Computed values

trigonal Na₂NiC₂ (P3̄m1, no. 164) was studied in r2SCAN+rVV10, where its E_form equals 0.10 eV/atom. triclinic Cu₂BH₃S₄ (P1, no. 1) was studied in HSEsol, where its calculated bandgap energy equals 3.32 eV. cubic LiTbGa₆ (Fm3̄m, no. 225) was studied in r2SCAN meta-GGA, where its volumetric mass density equals 6.64 g/cm³, its energy relative to competing phases equals 132 meV per atom and its DOS at EF equals 0.35 per eV per atom. tetragonal Ag₆O(AsO₄)₂ (I4/mmm, no. 139) was studied in r2SCAN meta-GGA, where its volume equals 14.2 Å³/atom.